Simulation summary

Crystal	Symmetry	System	Method	Mean outward shift of the defect site's first shell of neighbours [Å]	Largest shift of a host atom [Å]
Ti3TaNb2Ru6	P-3m1	neutral Ti vacancy (site 2 of 2), 36-atom cell	DFT-r2SCAN	0.007	0.069
RhCo2Ni	P4mm	neutral Rh-on-Co antisite (next to 8 Co and 4 Ni), 32-atom cell	DFT-r2SCAN	0.041	0.055